Calculated properties

| formula | case | functional | remark | ΔE_mix vs. isostructural 2D In2TeSe and 2D Al2TeSe [meV atom⁻¹] |
|---|---|---|---|---|
| Al5InSe3Te3 | sheet | LAK | doubtful: it includes the strain energy of another functional's geometry | 9.059 |
| Al2In4Se3Te3 | sheet | DFT (r2SCAN) | - | 2.605 |